Calculated properties

NbVS3Te (space group P3m1) / LDA (VWN) / density of states within about 0.2 eV of the Fermi level 0.728 states/eV per atom / spin polarisation near the Fermi level -0.24 % / largest spin moment on one atom 0.519 μB
Na₂Be₂O₃ (space group P2₁/c) / DFT (PBEsol) / volume 9.0 Å³/atom
Sr₂BiTaO₆ (space group Pmm2) / r2SCAN meta-GGA / calculated smallest direct gap 2.542 eV
SrMg4Hf (space group P-6m2) / SevenNet-l3i5 (machine-learned potential) / volume 26.3 Å³/atom
RbMnTe₂ (space group I4̄m2) / DFT (PBE) / density of states within about 0.2 eV of the Fermi level 0.424 states/eV per atom / mean Fermi velocity 3.709 10⁵ m/s / spin polarisation near the Fermi level 100 % / largest spin moment on one atom 3.764 μB
ordered CdS₀.₂Te₀.₈ (space group R3m) / DFT (PBEsol) / volume 32.4 Å³/atom
GaAlO3 (space group Cm), -0.8% biaxial strain in the (001) plane / DFT (PBE) / electron effective mass 0.31 m_e
orthorhombic perovskite BTO, +1% [010] uniaxial strain / DFT (PBEsol) / longest distance from Ti to its first shell of neighbours 2.195 Å / mean transverse strain -0.116 %